DFT results

compound & symmetry & functional & remark & E$_{mix}$ (ref. Hf$_2$ZrN$_2$ and Hf$_2$TiN$_2$, both P2/m) [meV atom⁻¹] \\
\hline
ordered Hf$_2$Zr$_{0.5}$Ti$_{0.5}$N$_2$ & Pm & PW91 & doubtful: it includes the strain energy of another functional's geometry & 12.31 \\